According to r2SCAN, a Ge_Si-F_i pair in c-Si (charge state +1, C1 symmetry, close to Cs) has a mean F–Si distance over 2 neighbors of the defect F atom in a 64-site cell with one k-point of 1.741 Å and a total spin moment m_spin of 0 μB. At the RPBE at r2SCAN's lattice level, Si on C's site next to interstitial F in 4H-SiC [P63mc] (4H polytype, charge +1, Cs symmetry) shows a ⟨d(F–Si)⟩ over 2 Si neighbors of the defect F of 1.680 Å and a d_min(Si–F) at the defect of 1.668 Å.